1. one Al atom on free-standing monolayer h-BN with a 21.8° tilt boundary of pentagons and heptagons, with N-N bonds: r2SCAN+rVV10 (remark: not checked against measurements; a trap on the path costs more to leave; from below, a trap on the path costs more to leave; the highest hop lies on one face, not in the crossing) Ea for penetration of the sheet from above, from the landing site 0.52 eV, penetration barrier from below, relative to the landing site 0.55 eV
2. lone aluminum atom on a free-standing one-layer InSe membrane with one missing Se atom in the top face: r2SCAN+rVV10 (remark: not checked against measurements; a trap on the path costs more to leave; from below, a trap on the path costs more to leave) Ea for penetration of the sheet from above, from the landing site 0.96 eV, penetration barrier from below, relative to the landing site 0.90 eV
3. Sb single atom on freestanding graphene with a V6 hole (one C6 ring removed) edged by 6 substitutional O atoms: RPBE on r2SCAN+rVV10 geometries (remark: not checked against measurements; assumes that the spin changes freely) permeation barrier across the sheet, referenced to the landing site 1.35 eV
4. one Ta adatom on free-standing monolayer 1H-MoS2 with one Mo replaced by Re: HSE06+rVV10 on r2SCAN+rVV10 geometries (remark: not checked against measurements) permeation barrier across the sheet, referenced to the landing site 2.31 eV
5. Pt single atom on freestanding 1H-MoS2 (monolayer) with a 21.8° tilt grain boundary of 5-7 dislocation cores and Mo-Mo bonds: r2SCAN+rVV10 (remark: not checked against measurements; leaving the opening costs more) permeation barrier across the sheet, referenced to the landing site 1.60 eV
6. single Ru adatom on free-standing pristine graphene under 6% biaxial tensile strain: r2SCAN+rVV10 (remark: not checked against measurements) permeation barrier across the sheet, referenced to the landing site 3.36 eV
7. one Ti atom on free-standing pristine monolayer 1H-MoS2, at 4% biaxial tension: rev-vdW-DF2 on r2SCAN+rVV10 geometries (remark: not checked against measurements; may not be converged; assumes that the spin changes freely) permeation barrier across the sheet, referenced to the landing site 0.59 eV
8. lone Ni atom on a substrate-free pristine 1T-SnS2 single layer: r2SCAN+rVV10 (remark: not checked against measurements) permeation barrier across the sheet, referenced to the landing site 2.20 eV